{"compound": "As1 Ca1 Ga1(101) slab", "space_group": "#62", "method": "DFT (r2SCAN)", "surface energy σ [J/m^2]": 0.73}
{"compound": "Ga3 Hf3 Nb2(21-30) slab", "space_group": "#193", "method": "DFT (r2SCAN)", "surface energy σ [J/m^2]": 2.35}
{"compound": "NaAu4F5", "space_group": "I4/m", "system": "(112) surface", "method": "r2SCAN+rVV10", "remark": "perhaps lowered by a distortion", "surface energy σ [J/m^2]": 0.32}
{"compound": "orthorhombic perovskite SrNbO3(100) slab", "method": "DFT (r2SCAN)", "surface energy σ [J/m^2]": 1.46}
{"compound": "Dy4 Hg1 S2(130) slab", "space_group": "#63", "method": "DFT (r2SCAN)", "surface energy σ [J/m^2]": 0.91}
{"compound": "Co4 Fe1 Th1(10-10) slab", "space_group": "#187", "method": "DFT (r2SCAN)", "surface energy σ [J/m^2]": 1.83}
{"compound": "C1 Rh1 V2(10-10) slab", "space_group": "#194", "method": "DFT (r2SCAN)", "surface energy σ [J/m^2]": 2.39}
{"compound": "Cd1 O4 V2(111) slab", "space_group": "#227", "method": "DFT (r2SCAN)", "surface energy σ [J/m^2]": 1.41}
{"compound": "Fe3NiN", "space_group": "Pm-3m", "system": "(211) surface", "method": "DFT (r2SCAN)", "surface energy σ [J/m^2]": 1.93}
{"compound": "Ga1 Pt1 Ti6(111) slab", "space_group": "#200", "method": "DFT (r2SCAN)", "surface energy σ [J/m^2]": 2.07}
{"compound": "CaCoSi2", "space_group": "Cmcm", "system": "(110) surface, no spin", "method": "DFT (r2SCAN)", "surface energy σ [J/m^2]": 1.17}
{"compound": "Au2 Y5(201) slab", "space_group": "#15", "method": "DFT (r2SCAN)", "surface energy σ [J/m^2]": 1.21}